We ran r²SCAN+rVV10 on Ta4VRu3 (space group P4/mmm) and found that its highest pure quadrupole resonance frequency of V-51 is 0.90 MHz.